{"formula": "Sn2Ru3Nb2", "sg": "R3m", "case": "applied [1-100]–[11-20] shear of +0.75%", "xc": "DFT-r2SCAN", "strain-induced change in total energy [meV/atom]": 0.273, "σ_shear [GPa]": 0.691}
{"formula": "CdBa2S3", "sg": "Pnma", "case": "applied [100]–[001] shear of +5.4%", "xc": "rev-vdW-DF2", "strain-induced change in total energy [meV/atom]": 6.530, "σ_shear [GPa]": 1.333}
{"formula": "Ag4WO5", "sg": "I4/m", "case": "+2% biaxial strain in the (001) plane", "xc": "GAM", "strain-induced change in total energy [meV/atom]": 3.237, "mean in-plane stress σ∥ (positive = tensile) [GPa]": 1.909}
{"formula": "V3TiO8", "sg": "Pm", "case": "applied [100]–[010] shear of +2.4%", "xc": "MACE-MPA-0 (machine-learned potential)", "strain-induced change in total energy [meV/atom]": 0.558, "σ_shear [GPa]": 0.439}
{"formula": "Cu2Fe3Ir3", "sg": "Cmmm", "case": "under biaxial strain of -3.6% in the (001) plane, other dimensions fixed", "xc": "DFT-HSE06", "remark": "doubtful", "strain-induced change in total energy [meV/atom]": 59.80, "mean in-plane stress σ∥ (positive = tensile) [GPa]": -22.04}
{"formula": "AlGaIn5N7", "sg": "R3m", "case": "-1% uniaxial deformation along [0001]", "xc": "DFT-r2SCAN", "strain-induced change in total energy [meV/atom]": 1.485, "σ_uniaxial (tensile > 0) [GPa]": -3.843}
{"formula": "ordered Sb2AsTe0.5S1.5", "sg": "Cm", "case": "+1.6% uniaxial deformation along [010]", "xc": "r2SCAN+D3(BJ)", "strain-induced change in total energy [meV/atom]": 1.350, "σ_uniaxial (tensile > 0) [GPa]": 1.040}
{"formula": "Sn3SeTe2", "sg": "P-3m1", "case": "-1% uniaxial strain along [0001]", "xc": "DFT-r2SCAN", "strain-induced change in total energy [meV/atom]": 0.449, "σ_uniaxial (tensile > 0) [GPa]": -0.468}
{"formula": "Zn6CuRuSr2", "sg": "C2/m", "case": "(001)-plane biaxial strain: +3%", "xc": "PET-OMat-S (machine-learned potential)", "strain-induced change in total energy [meV/atom]": 6.424, "mean in-plane stress σ∥ (positive = tensile) [GPa]": 1.562}
{"formula": "RhTi", "sg": "P4/mmm", "case": "applied [100]–[001] shear of +4.5%", "xc": "MACE-MPA-0 (machine-learned potential)", "strain-induced change in total energy [meV/atom]": 4.570, "σ_shear [GPa]": 2.208}
{"formula": "PbSnSeTe", "sg": "Pmm2", "case": "+2.4% biaxial strain in the (001) plane", "xc": "DFT-r2SCAN", "strain-induced change in total energy [meV/atom]": 9.194, "mean in-plane stress σ∥ (positive = tensile) [GPa]": 1.929}
{"formula": "NiTiO3", "sg": "R32", "case": "-4.5% biaxial strain in the (0001) plane, other dimensions held", "xc": "SevenNet-l3i5 (machine-learned potential)", "remark": "not the ground state", "strain-induced change in total energy [meV/atom]": 63.13, "mean in-plane stress σ∥ (positive = tensile) [GPa]": -25.32}
{"formula": "cubic perovskite NiTlF3", "case": "(110)-plane biaxial strain: -1%", "xc": "MACE-MPA-0 (machine-learned potential)", "strain-induced change in total energy [meV/atom]": 1.142, "mean in-plane stress σ∥ (positive = tensile) [GPa]": -1.301}
{"formula": "Sr3Ga3Ge2TaO14", "sg": "P321", "case": "under biaxial strain of +3% in the (0001) plane, other dimensions fixed", "xc": "r2SCAN+D3(BJ)", "strain-induced change in total energy [meV/atom]": 15.78, "mean in-plane stress σ∥ (positive = tensile) [GPa]": 5.891}
{"formula": "L12 SnPd3", "sg": "Pm-3m", "case": "under biaxial strain of +3% in the (111) plane, other dimensions fixed", "xc": "DFT (LDA)", "strain-induced change in total energy [meV/atom]": 34.46, "mean in-plane stress σ∥ (positive = tensile) [GPa]": 11.02}
{"formula": "RhLaCd2", "sg": "Cmcm", "case": "+1% uniaxial deformation along [010]", "xc": "PET-OMAD-S (machine-learned potential)", "remark": "doubtful: it relaxed to a cell whose proportions differ from the given one's by over 8%", "strain-induced change in total energy [meV/atom]": 0.572, "σ_uniaxial (tensile > 0) [GPa]": 0.876}
{"formula": "modified spinel Mg2SiO4", "case": "(001)-plane biaxial strain: +3.6%", "xc": "DFT-r2SCAN", "strain-induced change in total energy [meV/atom]": 25.41, "mean in-plane stress σ∥ (positive = tensile) [GPa]": 11.24}
{"formula": "ordered GaTe0.125Se0.5S0.375", "sg": "P3m1", "case": "(0001)-plane biaxial strain: -2.4%", "xc": "rev-vdW-DF2", "strain-induced change in total energy [meV/atom]": 10.82, "mean in-plane stress σ∥ (positive = tensile) [GPa]": -2.963}
{"formula": "β-As2Te3", "case": "+1.6% uniaxial deformation along [0001]", "xc": "r2SCAN+D3(BJ)", "strain-induced change in total energy [meV/atom]": 0.549, "σ_uniaxial (tensile > 0) [GPa]": 0.419}
{"formula": "Cd3CaO4", "sg": "Cmmm", "case": "-0.5% biaxial strain in the (001) plane", "xc": "optB88-vdW", "strain-induced change in total energy [meV/atom]": 0.451, "mean in-plane stress σ∥ (positive = tensile) [GPa]": -1.125}
{"formula": "ordered Hf0.8Ti0.2SSe", "sg": "P3m1", "case": "under biaxial strain of +2% in the (0001) plane, other dimensions fixed", "xc": "rVV10", "strain-induced change in total energy [meV/atom]": 8.461, "mean in-plane stress σ∥ (positive = tensile) [GPa]": 2.758}
{"formula": "D88 Mn5Ge3", "case": "under biaxial strain of +2.4% in the (0001) plane, other dimensions fixed", "xc": "CHGNet 0.3.0 (machine-learned potential)", "strain-induced change in total energy [meV/atom]": 13.48, "mean in-plane stress σ∥ (positive = tensile) [GPa]": 5.700}
{"formula": "Zr3Se", "sg": "Cmcm", "case": "+3% uniaxial strain along [010]", "xc": "MACE-MPA-0 (machine-learned potential)", "strain-induced change in total energy [meV/atom]": 6.744, "σ_uniaxial (tensile > 0) [GPa]": 3.341}
{"formula": "hexagonal NiSrO3", "sg": "P63/mmc", "case": "(11-20)-plane biaxial strain: +0.8%", "xc": "AM05", "strain-induced change in total energy [meV/atom]": 0.990, "mean in-plane stress σ∥ (positive = tensile) [GPa]": 1.814}
{"formula": "Sn2In5", "sg": "C2/m", "case": "ε = +1.5% along [100], all other strain components zero", "xc": "DFT-r2SCAN", "strain-induced change in total energy [meV/atom]": 1.245, "σ_uniaxial (tensile > 0) [GPa]": 1.022}
{"formula": "Li2HCl", "sg": "R-3m", "case": "+3% biaxial strain in the (0001) plane, other dimensions held", "xc": "PET-OMat-S (machine-learned potential)", "strain-induced change in total energy [meV/atom]": 5.893, "mean in-plane stress σ∥ (positive = tensile) [GPa]": 2.296}
{"formula": "ordered HfPtZn0.75Cd0.25", "sg": "P-1", "case": "(010)-plane biaxial strain: -1.2%", "xc": "MACE-MPA-0 (machine-learned potential)", "strain-induced change in total energy [meV/atom]": 4.176, "mean in-plane stress σ∥ (positive = tensile) [GPa]": -3.185}
{"formula": "perovskite NiLaO3", "sg": "R-3c", "case": "ε = +2.4% along [1-100], all other strain components zero", "xc": "SevenNet-0 (machine-learned potential)", "strain-induced change in total energy [meV/atom]": 3.720, "σ_uniaxial (tensile > 0) [GPa]": 4.247}
{"formula": "Al5GaInP7", "sg": "R3m", "case": "(0001)-plane biaxial strain: -1%", "xc": "PET-OMat-S (machine-learned potential)", "strain-induced change in total energy [meV/atom]": 2.369, "mean in-plane stress σ∥ (positive = tensile) [GPa]": -1.776}
{"formula": "ilmenite CdSnO3", "sg": "R-3", "case": "+1% uniaxial strain along [11-20]", "xc": "DFT-r2SCAN", "strain-induced change in total energy [meV/atom]": 0.729, "σ_uniaxial (tensile > 0) [GPa]": 1.798}
{"formula": "Pt2ZrS6", "sg": "C2/m", "case": "-1% uniaxial deformation along [010]", "xc": "rev-vdW-DF2", "strain-induced change in total energy [meV/atom]": 0.991, "σ_uniaxial (tensile > 0) [GPa]": -1.551}
{"formula": "AuPd2Te6", "sg": "P-31m", "case": "(0001)-plane biaxial strain: -1.2%", "xc": "r2SCAN+rVV10", "strain-induced change in total energy [meV/atom]": 2.891, "mean in-plane stress σ∥ (positive = tensile) [GPa]": -1.507}